compound; space group; theory; energy relative to the P63mc phase [meV/atom]
SiC; P63/mmc; PET-OMAD-S (machine-learned potential); 725.6